DFT results

We ran r2SCAN+rVV10 on a surface Mo atom (bonded to 10 Mo, and to Al of the adsorbate; level with the adsorbate-free surface's top heavy atom; one of 2 alike) beside reacted AlMeCl2 (split into CH3Al (on Mo) and 2 × Cl (on Mo)) on bare Mo(110) surface (coverage 0.89 per nm²) (remark: other products may be lower) and found that its shortest bond length Mo-Mo is 2.64 Å, its longest bond length Mo-Mo is 3.23 Å and its bond length Mo-Al (to the adsorbate) is 2.59 Å.